Relaxed structures from a DFT study of Mo(N(CH3)2)4 adsorbed on Si-terminated tetragonal MoSi2(112) precovered with 3.6 N(CH3)2 per nm²

They can include metastable forms and reference structures, such as a clean host or a free molecule. Learned potentials proposed many of the starting structures, and made any amorphous part.

A slab (C20H60Mo33N10Si80), relaxed in rev-vdW-DF2 with the first 64 atoms held:
203
Lattice="12.8556 0 0 -0.0108 12.8556 0 0 0 32.5" pbc="T T F"
Si 0.033 0.033 6
Si 6.461 0.033 6
Si 3.244 3.247 6
Si 9.672 3.247 6
Si 0.028 6.461 6
Si 6.456 6.461 6
Si 3.239 9.675 6
Si 9.667 9.675 6
Si 4.03 0.817 6.672
Si 10.458 0.817 6.672
Si 0.814 4.031 6.672
Si 7.242 4.031 6.672
Si 4.025 7.245 6.672
Si 10.453 7.245 6.672
Si 0.808 10.459 6.672
Si 7.236 10.459 6.672
Mo 1.63 1.631 7.321
Mo 8.058 1.631 7.321
Mo 4.841 4.845 7.321
Mo 11.269 4.845 7.321
Mo 1.624 8.059 7.321
Mo 8.052 8.059 7.321
Mo 4.836 11.273 7.321
Mo 11.263 11.273 7.321
Si 5.657 2.445 7.968
Si 12.085 2.445 7.968
Si 2.44 5.659 7.968
Si 8.868 5.659 7.968
Si 5.652 8.873 7.968
Si 12.079 8.873 7.968
Si 2.435 12.087 7.968
Si 8.863 12.087 7.968
Si 0.015 0.015 8.641
Si 6.443 0.015 8.641
Si 3.226 3.229 8.641
Si 9.654 3.229 8.641
Si 0.01 6.443 8.641
Si 6.438 6.443 8.641
Si 3.221 9.657 8.641
Si 9.649 9.657 8.641
Mo 4.042 0.829 9.289
Mo 10.47 0.829 9.289
Mo 0.826 4.043 9.289
Mo 7.253 4.043 9.289
Mo 4.037 7.257 9.289
Mo 10.465 7.257 9.289
Mo 0.82 10.471 9.289
Mo 7.248 10.471 9.289
Si 1.642 1.643 9.937
Si 8.069 1.643 9.937
Si 4.853 4.857 9.937
Si 11.281 4.857 9.937
Si 1.636 8.071 9.937
Si 8.064 8.071 9.937
Si 4.847 11.285 9.937
Si 11.275 11.285 9.937
Si 5.639 2.427 10.609
Si 12.066 2.427 10.609
Si 2.422 5.641 10.609
Si 8.85 5.641 10.609
Si 5.633 8.855 10.609
Si 12.061 8.855 10.609
Si 2.417 12.069 10.609
Si 8.845 12.069 10.609
Mo 0.014 0.017 11.232
Mo 6.44 0.017 11.233
Mo 9.658 3.228 11.242
Mo 3.226 9.65 11.231
Mo 9.653 9.651 11.235
Mo 3.222 3.248 11.286
Mo 0.028 6.447 11.312
Mo 6.43 6.444 11.272
Si 10.451 0.801 11.849
Si 0.791 4.043 11.839
Si 4.032 0.808 11.859
Si 7.232 4.029 11.876
Si 10.447 7.24 11.871
Si 4.018 7.259 11.885
Si 0.804 10.447 11.876
Si 7.233 10.441 11.864
Si 1.645 1.619 12.701
Si 8.076 1.634 12.716
Si 4.84 4.824 12.71
Si 1.617 8.07 12.733
Si 11.267 11.29 12.743
Si 11.301 4.875 12.807
Si 8.053 8.056 12.767
Si 4.848 11.286 12.753
Mo 12.053 2.394 13.111
Mo 8.838 5.603 13.142
Mo 2.404 12.063 13.1
Mo 8.826 12.06 13.104
Mo 5.639 2.404 13.156
Mo 5.633 8.859 13.155
Mo 12.039 8.862 13.176
Mo 2.415 5.632 13.29
Si 0.034 0.069 13.789
Si 6.488 0.05 13.786
Si 9.734 3.225 13.799
Si 6.475 6.412 13.844
Si 3.232 9.693 13.769
Si 9.657 9.727 13.791
Si 3.29 3.19 13.883
Si 0.044 6.53 13.981
Si 0.889 3.779 14.331
Si 4.061 0.641 14.478
Si 10.373 0.758 14.474
Si 7.395 3.74 14.526
Si 4.153 7.079 14.48
Si 10.271 7.271 14.458
Si 7.125 10.512 14.512
Si 0.643 10.588 14.525
H 5.026 4.982 15.937
H 4.797 11.095 15.905
H 8.113 6.321 16.041
H 2.288 8.653 16.035
H 9.707 11.289 16.006
H 1.482 0.021 16.14
H 11.544 3.379 16.064
H 11.794 5.125 16.135
Mo 2.2 5.599 16.099
N 4.102 0.211 16.188
N 10.421 0.413 16.198
H 4.822 3.289 16.231
N 0.712 3.942 16.172
N 9.875 7.475 16.169
H 7.859 8.062 16.159
H 3.047 11.201 16.207
H 7.967 12.699 16.224
H 6.428 1.784 16.268
N 7.647 3.497 16.258
N 3.83 7.233 16.321
N 7.16 10.758 16.26
N 0.778 10.893 16.27
H 11.443 11.402 16.304
H 0.399 1.865 16.371
H 11.237 9.046 16.429
H 3.899 9.339 16.387
H 2.105 2.373 16.494
C 12.153 4.17 16.525
C 8.486 7.23 16.517
C 4.022 11.639 16.466
H 9.295 4.797 16.554
C 3.202 8.528 16.626
H 6.186 8.973 16.627
C 10.472 11.856 16.553
C 4.74 4.268 16.723
C 1.078 2.637 16.764
H 5.891 6.795 16.771
H 0.344 8.935 16.845
H 9.552 9.453 16.822
C 7.111 2.331 16.932
H 12.192 6.831 16.914
C 10.32 8.659 16.88
C 7.442 12.02 16.906
C 1.005 12.195 16.862
H 10.385 2.324 17.034
H 4.074 2.058 17.139
C 8.559 4.216 17.129
H 7.932 1.655 17.218
N 3.404 4.54 17.216
C 6.613 9.806 17.19
H 6.505 12.503 17.24
H 0.063 12.639 17.232
C 10.58 1.293 17.329
C 4.95 7.037 17.283
C 0.478 9.923 17.293
C 4.059 1.002 17.388
H 5.482 4.309 17.538
H 4.194 11.474 17.543
H 12.031 4.131 17.619
H 8.371 7.145 17.614
H 10.286 11.733 17.633
N 1.292 6.482 17.667
H 2.948 8.586 17.69
H 1.681 12.101 17.733
H 11.59 1.251 17.786
H 9.103 3.508 17.774
H 8.02 4.904 17.809
H 5.817 10.257 17.811
H 8.074 11.87 17.803
H 6.572 2.601 17.861
H 0.973 2.674 17.86
C 12.737 6.779 17.86
H 5.095 7.952 17.867
H 10.498 8.44 17.95
H 7.382 9.413 17.885
H 12.421 10.19 17.865
H 3.142 0.805 17.98
H 4.725 6.233 17.989
H 1.305 9.867 18.027
H 4.922 0.797 18.056
H 9.858 1.026 18.127
H 12.615 7.741 18.385
H 12.254 6.02 18.507
C 3.181 4.049 18.572
H 3.347 2.967 18.671
H 2.159 4.268 18.897
H 3.029 6.62 18.901
C 1.954 6.805 18.929
H 1.788 7.864 19.207
H 3.887 4.54 19.271
H 1.519 6.205 19.754
